DFT results

r2SCAN run on am-InGaZnO4, O atom (bonded to 2 In, 1 Ga and 1 Zn; 2.98 Å from the defect) at an O vacancy (charge 0; the missing O was bonded to 2 Ga and 1 Zn; nearest metals Ga at 1.6 Å, Zn at 1.6 Å, Ga at 1.7 Å, Zn at 3.1 Å and In at 3.3 Å) (remark: not checked against measurements; a learned potential made the glass; with the core hole its sign may differ) finished: initial-state O 1s binding-energy shift (relative to its element's mean in the defect-free film) = 0.18 eV, initial-state O 1s binding-energy shift (relative to the same atom without the defect) = 0.01 eV